First-principles data

## CaLaMg2Ag4 [R-3m]
r2SCAN results
Ca 3d contribution to N(E_F) in states per eV per Ca atom: 0.56
La 5d contribution to N(E_F) in states per eV per La atom: 1.48
La 4f contribution to N(E_F) in states per eV per La atom: 0.10
Ag 4d contribution to N(E_F) in states per eV per Ag atom: 0.037